First-principles data

r2SCAN gives AlRu2Sc [Fm-3m] an E_form of -0.60 eV atom⁻¹. Experiment gives ThO2 (Fm-3m) a refractive index of 2.1113 (at 589 nm). r²SCAN with independent particles and HSE06's gap, at 589 nm gives ThO2 [Pnma] a refractive index at 589 nm of 2.18. HSE06 gives Cd2BaSb2 [P-3m1] a calculated electronic band gap of 0.48 eV. r2SCAN gives TcReTi [P-3m1] a magnetic moment of 0.00 μB/atom. isotropic Eliashberg theory in PBEsol gives LaH [Fm-3m] a Tc (isotropic Migdal–Eliashberg) of 0.0 K. r²SCAN+rVV10 predicts that SrSiN2 [I-42d] has a ρ_calc of 4.58 g/cm³, an energy relative to the most stable decomposition products of 52 meV per atom and an energy of cohesion of 5.49 eV atom⁻¹. Measurements on PtI2 (phase not stated) find a formation enthalpy of -16.7 kJ/mol (298 K). r²SCAN+D4 predicts that PtI2 [Pnnm] has an E_form of -0.15 eV atom⁻¹. r²SCAN+U predicts that ilmenite-type MnZnO3 has a ρ_calc of 5.72 g/cm³ and an energy relative to the most stable decomposition products of 8 meV per atom.